formula  system  method  remark  result
dissociation of adsorbed Ta(C$_{2}$H$_{5}$)I$_{4}$ into adsorbed TaI$_{4}$ and C$_{2}$H$_{5}$ on the Al-terminated Al$_{3}$Ta(110) surface  -  rev-vdW-DF2  -  Ta-C distance in the transition state (breaking bond) 3.31 Å; magnitude of the transition state's imaginary frequency (rigid slab) 39 cm-1; net Bader charge on the adsorbate in the transition state -2.05 e; zero-point correction to the forward barrier 0.01 eV
diamond cubic silicon  Pd on a lattice site, charge -1, spin 1/2, about C1 symmetry, nucleus: Si with 4 Si at 2.34 to 2.36 Å, 3.88 Å from the atom with the most spin  DD-PBE0 on HSE06 geometries  not the lowest state that a search found; the ground state is unsure; rough, as it's sensitive to the k-mesh; the isotropic part lacks core polarization  isotropic ²⁹Si hyperfine coupling a -26.5 MHz; axial ²⁹Si hyperfine coupling b (A∥ = a + 2b) -3.60 MHz
B in an interstitial site at the Si-terminated 3C-SiC(111)/Si-terminated CoSi$_{2}$(111) coincidence boundary  interfacial solute density of one atom per 1.10 nm², 9:13 surface cells in coincidence at 13.9°, SiC side strained by 1.5% and 1.5%  r2SCAN  this method missed its lab check; an idealized interface, with no sites tried inside the SiC; includes a transfer of charge that parted faces wouldn't have  Rice-Wang change in the work of separation per solute atom (negative if embrittling) (solute on the SiC fracture surface) 0.02 eV; change in the work of separation per area (solute on the SiC fracture surface) 0.00 J/m²
the reaction Ir(CH2CHCHCH2)(Cp)* → Ir(CH2CHCCH2)(Cp)* + H* on Ir(211)  -  harmonic transition-state theory on rev-vdW-DF2  this method missed its lab check on barriers; the barrier may be far too high, as the path may not begin at the reactant's lowest pose  log10 of the forward rate constant in s⁻¹ (200 °C) 8.5; log10 of the forward rate constant in s⁻¹ (300 °C) 9.4; log10 of the forward rate constant in s⁻¹ (400 °C) 10.0; log10 of the backward rate constant in s⁻¹ (300 °C, per site at unit coverages) -2.5; log10 of the reaction probability per collision from the gas (300 °C) 0.0